pristine NiAl(110), surface Al atom (bonded to 6 Ni and 4 Al, and to Br of the adsorbate; level with the adsorbate-free surface's top heavy atom) beside reacted HBr (split into Br (on Al and Ni) and H (on Ni)), 1.08 nm⁻² coverage | r²SCAN ΔSCF on r²SCAN+rVV10 geometries (remark: its lab check passed, but had no case like this; its calibration, in a metal, may not carry over; other products may be lower) | core-level Al 2p3/2 binding energy (from the Fermi level, calibrated to one measured line) 72.83 eV
the reaction SiI3CH2CHCH2* → CH2CHCH2* + SiI3* on Ni/Si-terminated NiSi(111) | optB88-vdW//rev-vdW-DF2 (remark: not checked against measurements) | reaction energy (each species adsorbed separately) -1.34 eV
α-cristobalite SiO2(101) with 4.9 single silanols per nm², N atom (in C7H12HfN; bonded to 2 C and Hf; accepting an H bond from O) of the adsorbed product of the step O-Hf(C5H5)(NMe2)2* + H2 → O-HfH(C5H5)(NMe2)* + HNMe2 (earlier: HfCp(NMe2)3 binds at O-H and loses NMe2 as HNMe2), coverage 0.61 per nm² | r²SCAN on r²SCAN+rVV10 geometries (remark: the product may have lower forms) | Bader charge of N (ground state) -1.29 e | Bader charge of N (with the core hole, counting its charge) -1.20 e | adsorbate's gain of Bader electrons with the core hole (which overstates the charge transfer) 0.15
zinc-blende InP (space group F-43m), interstitial Cl | r²SCAN+rVV10 with HSE06 band edges (remark: a lower state may be missing) | highest stable charge 1 e | lowest stable charge -1 e
amorphous InGaZnO4 (cooled at 270 K/ps), Zn atom (bonded to 5 O; to 6 O without the defect; 3.54 Å from the defect) at interstitial H (charge -1; as H on metal; nearest metals Zn at 1.6 Å, Ga at 2.4 Å, Ga at 2.6 Å, Zn at 3.3 Å and Zn at 3.4 Å) | HSE06 on r²SCAN geometries (remark: such values missed their lab check; a learned potential made the glass; usually not the lowest form at this charge; includes a lasting rearrangement of the glass) | quadrupole coupling C_Q of ⁶⁷Zn 13.4 MHz
pristine TiN(100), reaction Mo(cht)(CO)3 → C10H7MoO3* + H* (by C-H scission, on the surface's metal atoms; Mo(cht)(CO)3 = tricarbonyl(cycloheptatriene)molybdenum) at a full inhibitor layer of acetic acid (bound by AcOH → C2H3O2* + ½ H2; 5.6 per nm²), simulation cell cross-section 1.78 nm² | r²SCAN+rVV10 (remark: not checked against measurements; from a constrained structure, not a true saddle) | transition-state energy (relative to the separated reactants) 3.44 eV | activation barrier (from the adsorbed state) 4.08 eV | shift of the transition-state energy by the inhibitor (inhibited less uninhibited surface, each at its best site) 4.16 eV
gas-phase DEA reaction GeCl2I2 + e⁻ → GeClI2 + Cl⁻ | ωB97M-V//ωB97X-D3(BJ) (remark: not checked against measurements) | thermochemical threshold energy at 0 K -0.01 eV
β-Si3N4 (space group P63/m), nearest-neighbor H_i–C_N pair, charge -1, spin 1/2, on the N site with 3 Si at a mean 1.74 Å, about Cs symmetry, nucleus: Si with 4 N at 1.71 to 1.73 Å, 3.11 Å from the atom with the most spin, mean of 2 alike | PBEsol on HSE06 geometries (remark: this charge is never the stable one; the isotropic part lacks core polarization) | isotropic ²⁹Si hyperfine coupling a -103 MHz | axial ²⁹Si hyperfine coupling b (A∥ = a + 2b) -3.85 MHz
the gas-phase dissociative ionization e⁻ + Cd(OH) → Cd⁺ + OH + 2 e⁻ | ωB97M-V//ωB97X-D3(BJ) (remark: not checked against measurements) | thermochemical threshold energy at 0 K 10.20 eV
gas-phase dissociative ionization e⁻ + SiMe2(SiMe3) → SiMe2 + SiMe3⁺ + 2 e⁻ | r²SCAN-D4//ωB97X-D3(BJ) (remark: not checked against measurements) | thermochemical threshold energy at 0 K 8.81 eV
encounter complex in the gas-phase protolytic reaction of MoCl5 with H2O2 yielding Mo(OOH)Cl4 and HCl, doublet state | ωB97X-D3(BJ) | H-Cl distance (bond that the reaction forms) 2.26 Å | H-Cl Mayer bond order (bond that the reaction forms) 0.07
clean Ru(0001), reaction SiH3(NiPr2) → SiH2(NiPr2)* + H* (SiH3(NiPr2) = (diisopropylamino)silane) at a full inhibitor layer of (dimethylamino)trimethylsilane (bound by SiMe3(NMe2) → SiC5H14N* + ½ H2; 1.9 per nm²), lateral cell area 1.57 nm², under 10 Pa of gas | transition-state theory on rev-vdW-DF2//r²SCAN+rVV10 (remark: not checked against measurements; other bonds change too; the inhibitors move aside, over an unknown barrier; with estimated vibrations) | log10 of the reverse rate constant in s⁻¹ (250 °C) 11.0 | log10 of the reaction probability per collision (250 °C) 0.0
acidic Si–O hydrolysis (cluster: Si(OSiH3)3-OH, model for: SiO2, etchant: aq. H3O⁺), 3 extra explicit H2O, [etchant] = 1 M, associative pathway | ωB97M-V/SMD//B3LYP-D4 (remark: this method missed its lab check; probably too high, as the hydronium must stay beside the bond) | Gibbs energy barrier at 25 °C (largest rise from the reactants or any minimum reached first) 77.3 kJ/mol | log10 of the Eyring rate per bond in s⁻¹ (25 °C, 1 mol/L of etchant) -0.8 | log10 of the second-order Eyring rate constant per bond in L mol⁻¹ s⁻¹ (25 °C, dilute limit) -0.8
N2H4* dissociation to NH2NH* + H* at the (111) surface of molybdenum | harmonic transition-state theory on rev-vdW-DF2 (remark: this method missed its lab check on barriers) | log10 of the forward rate constant in s⁻¹ (200 °C) 9.6 | log10 of the forward rate constant in s⁻¹ (300 °C) 10.2 | log10 of the forward rate constant in s⁻¹ (400 °C) 10.6 | log10 of the backward rate constant in s⁻¹ (300 °C, per site at unit coverages) -1.1 | log10 of the reaction probability per collision from the gas (300 °C) 0.0
gaseous aluminium trifluoride (AlF3), F atom (bonded to Al; one of 3 alike), isolated gas-phase molecule | RPBE ΔSCF on r²SCAN+rVV10 geometries (remark: its lab check passed, but lacked some of these elements) | core-level F 1s binding energy (from the vacuum level, calibrated to one measured line) 692.97 eV | core-level F 1s binding-energy shift (relative to F bonded to H in gaseous HF) -1.34 eV
gas-phase reaction YCp2Et → YCp2 + Et | ωB97M-V//PBE0-D3(BJ) (remark: not checked against measurements) | bond dissociation enthalpy at 298 K 285.9 kJ/mol | Gibbs energy of reaction at 298 K and 1 bar 231 kJ/mol | Gibbs energy of reaction at 500 K and 1 bar 192 kJ/mol | Gibbs energy of reaction at 700 K and 1 bar 155 kJ/mol
[HfF3(OH)(H2O)2] dissolved in water, octahedral, S = 0 | B3LYP-D4/C-PCM with no outer waters | O-H bond length of the most positive H 0.971 Å | zero-point energy 169.8 kJ/mol | coordination number of Hf 6
gas-phase reaction ZrCp(NMe2)3 + NH3 → Zr(NH2)(NMe2)3 + CpH | ωB97M-V//PBE0-D3(BJ) (remark: not checked against measurements; the barrier from the reactants' complex may be much higher) | activation enthalpy at 298 K (one step, from separated reactants) 131.6 kJ/mol | Gibbs energy of activation at 298 K and 1 bar (one step, from separated reactants) 175 kJ/mol | Gibbs energy of activation at 500 K and 1 bar (one step, from separated reactants) 206 kJ/mol | Gibbs energy of activation at 700 K and 1 bar (one step, from separated reactants) 237 kJ/mol
the reaction Co(iPr-dad)2* → Co(CH3CH(CH3)NCHCNCH(CH3)CH3)(iPr-dad)* + H* on Co/Si-terminated CoSi(100), iPr-dad: 1,4-diisopropyl-1,4-diazabutadiene | harmonic transition-state theory on r²SCAN+rVV10//rev-vdW-DF2 (remark: the same calculation in rev-vdW-DF2 missed its lab check on barriers; the energy of spin polarization is rev-vdW-DF2's; the slab's lower magnetic state isn't used) | log10 of the backward rate constant in s⁻¹ (300 °C, per site at unit coverages) -12.2 | log10 of the reaction probability per collision from the gas (300 °C) 0.0
gas-phase dissociative electron attachment e⁻ + Mo(NtBu)2(OH) → Mo(NtBu)2 + OH⁻ | r²SCAN-D4//ωB97X-D3(BJ) (remark: not checked against measurements; a ground state's spin is unsure) | thermochemical threshold energy at 0 K 3.17 eV
gas-phase reaction Al(CH3CH(CH2)CH3)Cl2 → AlHCl2 + CH3C(CH2)CH3 | PBE0-D3(BJ) (remark: the same calculation in ωB97M-V missed its lab check) | reaction enthalpy at 298 K 123.9 kJ/mol | reaction entropy at 298 K and 1 bar 156 J/(mol K)
the gas-phase dissociative ionization e⁻ + SbHF2 → SbHF + F⁺ + 2 e⁻ | PBE0-D3(BJ)//ωB97X-D3(BJ) (remark: not checked against measurements) | thermochemical threshold energy at 0 K 21.93 eV
β-Ga2O3, N_O defect, O site type: 3 × Ga at mean 1.87 Å, spin polarization 1 μB at q = +2 and 0 μB at q = +1, metastable minimum used for q = +2 | HSE06 (remark: one charge would lose its carrier to a band) | transition level above valence band (+2/+1) -0.07 eV | transition level below conduction band (+2/+1) 4.28 eV
Pd3Bi (space group Pmma), r2SCAN structure, axes c < b < a | LAK | mean Fermi velocity 5.09 ×10⁵ m/s